DFT results

crystal  symmetry  case  theory  calculated band gap Eg [eV]
monoclinic ordered CdSe0.5Te0.5  Cm  -1% (001) biaxial strain  HSE06@PBE  1.10
cubic CsCaBr3  Pm-3m  using the CsPbBr3 cell parameters  GGA-PBE  4.03
rhombohedral H2HfTeO6  R-3  -  GGA-PBEsol  2.97
trigonal BeZn3S4  P3m1  -2% (11-20) biaxial strain  PBE0@PBE  4.67